First-principles data

HSE06 predicts that orthorhombic Ni₂AsPO₈ (Imm2) (remark: doubtful: it includes the strain energy of another functional's geometry) has an enthalpy of mixing ΔH_mix from the I41md end members NiAsO₄ and NiPO₄ of 6.543 meV atom⁻¹.